Na/Si(110); r2SCAN with HSE06 band edges (remark: this method failed a lab check: a barrier's change between two nitrides or other such compounds on Si or Ge); n-type Schottky barrier 0.692 eV; p-type Schottky barrier 0.427 eV [experiment: Na on Si: Schottky barrier for electrons = 0.43 eV (300 K, n-type)]